DFT results

Al₅AuPtSr(100) surface [Imm2, #44], 6.2 Å film by HSE06 (remark: doubtful: it includes the strain energy of another functional's geometry) -> surface energy 1.19 J/m²
PdAg [P-6m2], (11-20) surface, 4.2 Å film by BLYP (remark: doubtful: it includes the strain energy of another functional's geometry) -> surface energy 0.76 J/m²
MoNb₄(110) surface [I4/m, #87], 5.1 Å film by r2SCAN -> surface energy 2.63 J/m²
AlCl₅Y₄(010) surface [C2/m, #12], 5.6 Å film by r2SCAN+D3(BJ)-ATM -> surface energy 0.81 J/m²
AsLaSSr(112̄0) surface [R3m, #160], 6.5 Å film by N12-SX (remark: doubtful: it includes the strain energy of another functional's geometry) -> surface energy 1.06 J/m²
PdPtAs4 [P21/c], (001) surface, 12.0 Å film by PET-OMAD-S (machine-learned potential) -> surface energy 1.01 J/m²
HfRuSc₄(110) surface [P4/mmm, #123], 6.8 Å film by r2SCAN -> surface energy 1.52 J/m²
CaCu₂Mg₂(010) surface [C2/m, #12], 8.1 Å film by SevenNet-l3i5 (machine-learned potential) -> surface energy 0.65 J/m²
Sb₂Sr₂Zn(100) surface [Cmc2₁, #36], 6.9 Å film by r2SCAN -> surface energy 0.77 J/m²
As₂La₃S(112̄0) surface [P3̄m1, #164], 12.8 Å film by r2SCAN -> surface energy 1.19 J/m²
Ba₂ClInO₃(100) surface [P4/nmm, #129], 10.5 Å film by HSE06 -> surface energy 0.69 J/m²
N₂V₃(0001) surface [R3̄c, #167], 7.1 Å film by PBEsol -> surface energy 3.04 J/m²